crystal & symmetry & theory & remark & result \\
\hline
Ca2Ag3GaSn4 & P-4m2 & DFT (r2SCAN) & - & interband ε2 (0.5 eV) 32; interband ε2 (0.75 eV) 22; interband ε2 (1 eV) 22; interband ε2 (1.25 eV) 19; interband ε2 (1.5 eV) 24; interband ε2 (2 eV) 21 \\
TlCo3O6 & C2/m, No. 12 & r2SCAN+U & - & hole mass (at 6° from the normal to the ab plane) 2.3 m_e; hole mass (at 6° from a) 3.4 m_e; hole mass (along b) 4.2 m_e \\
Cs2KPa3S8 & Cm, No. 8 & r2SCAN+rVV10 & - & volume 34.2 Å³/atom \\
Zr2CoPdCu2In2 & P-4m2, No. 115 & DFT (r2SCAN) & metallic, and in good metals electrons carry most of the heat & bulk over shear modulus 2.42; longitudinal sound speed 4.88 km/s; transverse sound speed 2.52 km/s; mean sound speed 2.82 km/s; Debye temperature 329 K; minimum lattice thermal conductivity 0.85 W/(m K) \\
CaPbCoF6 & P-31c, No. 163 & hybrid DFT (HSE06) & - & calculated band gap 5.14 eV \\
Ga2SeS2 & Cc, No. 9 & r2SCAN with spin–orbit coupling & - & valence spin splitting 6 meV; valence spin splitting coefficient α 0.15 eV Å; conduction spin splitting 0.00 meV; conduction spin splitting coefficient α 0.13 eV Å \\
Sc2SnSe4 & C2/m, No. 12 & r2SCAN+rVV10 & - & field gradient Vzz (Sc) -0.45 ×10²¹ V/m²; field gradient's asymmetry (Sc) 0.61; quadrupole coupling size (Sc) 2.38 MHz; highest NQR line (Sc) 0.489 MHz; field gradient Vzz (Sn) -3.21 ×10²¹ V/m²; field gradient's asymmetry (Sn) 0.34 \\
LiCaNpO5 & C2/c & r2SCAN shifted to the HSE06 gap & - & refractive index at 589 nm (at 58° from c) 2.07; refractive index at 589 nm (along b) 2.08; refractive index at 589 nm (at 32° from a) 2.12 \\